Simulation summary

compound	space group	theory	maximum local magnetic moment [μB]	saturation magnetization [T]	energy gain of the FM state over the most stable alternative spin configuration [meV per magnetic atom]
monoclinic potassium tetrachlorochromate(II)	C2/m, No. 12	r²SCAN+rVV10	3.42	0.00	-5.2